Computed values

Formula	experiment	Method	Bulk modulus [GPa]
zinc-blende beryllium selenide	bulk modulus 92.2 GPa	DFT-PBE	76